Compound; Symmetry; Theory; ΔHf [eV atom⁻¹]
GaAlO3; R3m; PBE; -2.3